Computed values

the reaction Ru(EtCp)(dmpd)* → Ru(CH3C(CH)CHC(CH2)CH3)(EtCp)* + H* on Ru(0001) precovered with 5.0 O per nm² (1.59 nm² cell, dmpd: 2,4-dimethylpentadienyl) was studied in RPBE//rev-vdW-DF2, where its energy of the transition state less that on the clean surface, both relative to the gas equals 0.10 eV.
Within rev-vdW-DF2, the reaction HF* → F* + H* on Mo(110) precovered with 7.1 F per nm² (1.12 nm² cell) (remark: this method missed its lab check on clean surfaces' barriers) is found to have an energy of the transition state less that on the clean surface, both relative to the gas of 0.40 eV.